Simulation summary

an adlayer of OH on Si-terminated CoSi2(111), 1.12 nm² cell by RPBE//rev-vdW-DF2 (remark: not checked against measurements; the surface itself rearranges; lies above a mixture of thinner and denser layers in rev-vdW-DF2; the thin slab's top layer has slid) => average formation energy per adsorbate with respect to H2O and H2 gases, 5.4 adsorbates/nm² -0.60 eV, average formation energy per adsorbate with respect to H2O and H2 gases, 8.1 adsorbates/nm² -0.71 eV, average formation energy per adsorbate with respect to H2O and H2 gases, 9.9 adsorbates/nm² -0.59 eV
atomic O adlayer on Mo/N-terminated β-Mo2N(001), simulation cell of 1.08 nm² in the surface plane by RPBE//rev-vdW-DF2 (remark: not checked against measurements) => mean formation energy per adsorbate at 0.9 per nm², against O2(g) -2.82 eV, mean formation energy per adsorbate at 3.7 per nm², against O2(g) -2.66 eV, mean formation energy per adsorbate at 5.6 per nm², against O2(g) -2.64 eV, mean formation energy per adsorbate at 7.4 per nm², against O2(g) -2.59 eV, mean formation energy per adsorbate at 9.3 per nm², against O2(g) -2.58 eV, mean formation energy per adsorbate at 11.1 per nm², against O2(g) -2.42 eV
Al(CH3) adsorbed on Al/Rh-terminated RhAl(110), simulation cell of 1.01 nm² in the surface plane by optB88-vdW//rev-vdW-DF2 (remark: not checked against measurements) => average formation energy per adsorbed species at 8.9 per square nanometre, referred to solid aluminum and the gases CH4 and H2 -0.48 eV
atomic Ti adsorbed on Al-terminated γ-TiAl(110), simulation cell of 1.37 nm² in the surface plane by optB88-vdW//rev-vdW-DF2 (remark: not checked against measurements; lies above a mixture of thinner and denser layers in rev-vdW-DF2; the program warned about an electronic state) => adlayer formation energy per adsorbate at 7.3/nm², with bulk Ti as the reference state 0.33 eV, adlayer formation energy per adsorbate at 8.8/nm², with bulk Ti as the reference state 0.30 eV